Simulation summary

r2SCAN+rVV10 predicts that Br6 Cs2 Se1 [Fm3̄m] has a density of 4.50 g/cm³, an energy above competing phases of -103 meV/atom and a cohesive energy of 2.57 eV/atom.

PBE predicts that Ba1 Cu1 S4 V1 [Ama2] has a density of 3.64 g/cm³ and a cohesive energy of 4.45 eV/atom.

r2SCAN predicts that S1 Te1 V1 [C2/m] has a density of 4.89 g/cm³, an energy above competing phases of 105 meV/atom, a cohesive energy of 4.09 eV/atom and a states at Fermi level of 0.41 per eV per atom.

PBE predicts that Hf6 Ru1 Te2 [P6̄2m] has a density of 12.42 g/cm³, a cohesive energy of 6.01 eV/atom and a states at Fermi level of 0.56 per eV per atom.

PBE predicts that B2 Ni1 Ti3 [Amm2] has a density of 5.32 g/cm³, an energy above competing phases of 40 meV/atom, a cohesive energy of 6.17 eV/atom and a states at Fermi level of 0.69 per eV per atom.

Experiment gives Cs1 I1 (bcc, Pm-3m) a cohesive energy of 2.67 eV per atom. Experiment gives Cs1 I1 (cubic, Pm-3m) a density of 4.51 g/cm³ (298 K). PBE gives Cs1 I1 [P6₃/mmc] (spin-unpolarized) a density of 2.88 g/cm³ and a cohesive energy of 2.55 eV/atom.

PBE gives As4 Pt3 Th3 [I4̄3d] a density of 11.86 g/cm³, an energy above competing phases of -53 meV/atom and a cohesive energy of 5.91 eV/atom.

r2SCAN+rVV10 gives Al1 Be2 Li1 Te4 [I4̄2m] a density of 4.57 g/cm³, an energy above competing phases of 41 meV/atom and a cohesive energy of 3.50 eV/atom.

r2SCAN predicts that Cr5 In1 S8 [Cm] has a density of 4.04 g/cm³, an energy above competing phases of -2 meV/atom and a cohesive energy of 4.09 eV/atom.

r2SCAN+rVV10 gives Cr1 Rb1 Te2 [P3̄m1] a density of 5.32 g/cm³, an energy above competing phases of -24 meV/atom and a cohesive energy of 3.19 eV/atom.

r2SCAN predicts that Mo3 Na2 S13 [Cm] has a density of 2.72 g/cm³, an energy above competing phases of 97 meV/atom and a cohesive energy of 3.82 eV/atom.

r2SCAN+rVV10 predicts that Br2 Ge1 La2 [P3̄m1] has a density of 5.09 g/cm³ and a cohesive energy of 4.83 eV/atom.

r2SCAN+rVV10 gives Cl3 Cs1 Cu1 [P6₃] a density of 2.52 g/cm³, an energy above competing phases of 105 meV/atom and a cohesive energy of 3.14 eV/atom.

r2SCAN+rVV10 gives Cs2 I6 In1 Sc1 [Fm3̄m] a density of 4.33 g/cm³, an energy above competing phases of 45 meV/atom and a cohesive energy of 3.10 eV/atom.

r2SCAN gives Ir1 Nb1 Ni1 [Imm2] a density of 13.36 g/cm³, an energy above competing phases of 110 meV/atom, a cohesive energy of 6.45 eV/atom and a states at Fermi level of 0.69 per eV per atom.

r2SCAN predicts that U2PN2 [P-3m1] has a density of 10.76 g/cm³, a cohesive energy of 6.38 eV/atom and a states at Fermi level of 0.54 per eV per atom.